When the AuIn4Sb(11-20) surface (R-3m) (d_slab = 6.9 Å) is calculated with r2SCAN+SOC, the DOS near EF (about ±0.2 eV) is 0.425 states/eV per atom.